Simulation summary

| Compound | Symmetry | Method | Calculated electronic band gap [eV] |
|---|---|---|---|
| ordered Cd0.5Zn0.5Sn0.5Ge0.5O2 | Pm | SCAN+rVV10 | 0.8 |